Computed values

P63/mmc MoTe2(0001) on P21212 As2SO6(001)
functional: r²SCAN+rVV10
interface separation energy: 0.24 J m-2
shortest distance across the interface: 3.37 Å
dipole-induced potential shift at the interface: 0.06 eV

Pbcn W₂C(111)/Pm3̄m Ni₃Si(100)
functional: r²SCAN+rVV10
interface separation energy: 5.28 J m-2
shortest distance across the interface: 2.00 Å
contact potential difference (CPD): -0.57 eV

Fd-3m LaPt2(110) on Fm-3m CaF2(110)
functional: r²SCAN+rVV10
remark: this method failed a lab check: work of separation
interface separation energy: 0.94 J m-2

P-62m Pd2Si(0001) on P63/mmc BN(0001)
functional: r²SCAN+rVV10
remark: this method failed a lab check: work of separation
interface separation energy: 0.52 J m-2

P63/mmc Ta2AlC(0001) on F-43m GaSb(110)
functional: r²SCAN+rVV10
remark: this method failed a lab check: work of separation
interface separation energy: 2.72 J m-2

Fm-3m Au(111) on P-3m1 HfS2(0001)
functional: r²SCAN+rVV10
remark: this method failed a lab check: work of separation
interface separation energy: 0.51 J m-2

Pm-3m TiRu(110) on Fd-3m La2Zr2O7(110)
functional: r²SCAN+rVV10
remark: this method failed a lab check: work of separation
interface separation energy: 1.29 J m-2

R3̄c TeO₃(112̄0)/P4̄m2 AlInAs₂(100) [zincblende (110)]
functional: r²SCAN+rVV10
interface separation energy: 3.03 J m-2
shortest distance across the interface: 1.68 Å
dipole-induced potential shift at the interface: 2.98 eV